{"compound": "YHf2Zr", "space_group": "P-6m2", "method": "DFT (PBEsol)", "elastic tensor component C13 [GPa]": 51.31, "elastic tensor component C33 [GPa]": 162.1, "elastic tensor component C44 [GPa]": 42.94, "VRH Poisson's ratio": 0.264, "speed of sound (longitudinal, polycrystalline) [km/s]": 3.972, "aggregate shear-wave velocity VS [km/s]": 2.250}
{"compound": "VTaC2", "space_group": "P4/mmm", "method": "r2SCAN meta-GGA", "elastic tensor component C13 [GPa]": 125.8, "elastic tensor component C33 [GPa]": 711.5, "elastic tensor component C44 [GPa]": 196.7}
{"compound": "NbAs2", "space_group": "I4/mmm", "method": "DFT (PBEsol)", "elastic tensor component C13 [GPa]": 76.93, "elastic tensor component C33 [GPa]": 311.5, "elastic tensor component C44 [GPa]": 85.21, "VRH Poisson's ratio": 0.232, "speed of sound (longitudinal, polycrystalline) [km/s]": 5.904, "aggregate shear-wave velocity VS [km/s]": 3.487}
{"compound": "ordered AlP0.5As0.5", "space_group": "R3m", "method": "DFT (PBE)", "elastic tensor component C13 [GPa]": 37.55, "elastic tensor component C33 [GPa]": 148.9, "elastic tensor component C44 [GPa]": 38.07}